First-principles data

## O vacancy in TiN(001)/m-HfO₂(010)/TiN(001), interface #2, 7.2 Å from the electrode's outermost atomic layer, in the monoclinic phase of HfO₂, CN = 3 (Hf), 9.4×10¹³/cm²
r²SCAN results
remark: one site in one model; not checked against measurements
formation energy at the electrode's Fermi level (against O2 molecules): 6.88 eV
scavenging energy to move this site's O into the electrode (negative if favourable) (on an inner site of the electrode's N, which is pushed towards the interface or into it): 6.97 eV
scavenging energy to move this site's O into the electrode (negative if favourable) (in a vacancy of N that the electrode already has): 2.32 eV
energy to move this site's O to the nearer interface (negative if favourable): 1.01 eV